GeSb2S2Te2 (No. 160) | r2SCAN+rVV10 | volume: 27.0 Å³/atom
InAs, (110) film, about 9 Å thick | HSE03 | computed smallest direct gap: 1.361 eV
yttrium scandium niobium oxide (YScNb2O8) (No. 3) | r2SCAN+D3(BJ)-ATM | formation energy: -3.41 eV/atom
Hf4C3N (No. 221), Y substituting for Hf (Y_{Hf}) (next to 4 C and 2 N), x_Y = 25% | r²SCAN | density of states within about 0.4 eV of the Fermi level: 0.121 states/eV per atom
PdAg3 intermetallic (No. 187) | EAM (force field) | volume: 16.5 Å³/atom
boron nitride (BN), Al substituting for B (Al_{B}) in a sheet, 1 out of 16 | HSE06@PBE (remark: doubtful) | electron affinity: 1.72 eV
A15 Zr3Au (No. 223) | GGA-PBEsol | density of states within about 0.4 eV of the Fermi level: 0.959 states/eV per atom
Fe3MnPtNi intermetallic (No. 99), (110) facet, 3.6 Å thin film | BLYP | computed band gap: 0.00 eV
ordered Al0.75In0.25As (No. 215) | r²SCAN | computed widest gap near the Fermi level: 1.885 eV | computed gap between filled and empty levels: 1.885 eV
ordered PtSe1.5Te0.5, two-dimensional structure | r²SCAN | computed widest gap near the Fermi level: 0.592 eV | computed gap between filled and empty levels: 0.592 eV
rutile molybdenum dioxide (No. 136) | LDA | density of states within about 0.2 eV of the Fermi level: 0.850 states/eV per atom | spin polarisation near the Fermi level: 27.99 % | largest spin moment on one atom: 1.245 μB
RuCuAl4 intermetallic (No. 166) | r²SCAN | density of states within about 0.4 eV of the Fermi level: 0.364 states/eV per atom
germanium(IV) nitride (Ge3N4) (No. 220), C substituting for N (C_{N}), 1 out of 16 | PBE0@PBE | computed widest gap near the Fermi level: 2.899 eV | computed gap between filled and empty levels: 2.899 eV | net spin moment of the cell: 1 μB | largest spin moment on one atom: 0.236 μB
palladium cadmium oxide (PdCdO3) (No. 9), (010) facet, 14.2 Å thin film | GGA-PBE | work function: 6.13 eV
aluminium sulphide (Al2S3) (No. 167), neutral native Al interstitial (Al_{i}), 30 atoms per supercell | GGA-PBEsol (remark: doubtful) | net spin moment of the cell: 0.241 μB | largest spin moment on one atom: 0.015 μB
ScHf5 (P-62m), (10-10) surface, 14.3 Å film | GGA-PBEsol | surface energy: 2.15 J/m2
palladium nickel silicide (PdNiSi2) (No. 31), (100) facet, 5.1 Å thin film | revPBE (remark: doubtful: it includes the strain energy of another functional's geometry) | surface energy: 1.49 J/m2
ordered In0.5Ga0.5Se (No. 6) | PBE+D3(BJ) | hole mass (harmonic mean over directions): 0.150 m_e
YSc2N3 (P-3m1), (10-10) surface, 11.3 Å film | PET-OMat-S (machine-learned potential) | surface energy: 2.65 J/m2
MgZrO3 (R-3) | GGA-PBE | density: 4.576 g/cm³ | lattice constant a: 5.370 Å | mean distance from Zr to its 6 nearest neighbours: 2.130 Å
BiSbTe3 (No. 160), two-dimensional structure, 1-layer slab | PBE+D3(BJ) | cleavage energy: 0.47 J/m2
HfZrPdPtSi2 (No. 26) | MACE-MPA-0 (machine-learned potential) | volume: 16.4 Å³/atom
MoReS3Te (No. 156), Sb substituting for Te (Sb_{Te}), 1 out of 4 | revTPSS (remark: doubtful: it includes the strain energy of another functional's geometry) | substitution energy: -0.27 eV
chalcopyrite zinc tin arsenide(110) (No. 122), 4.1 Å thin film | GGA-PBEsol | surface energy: 0.55 J/m2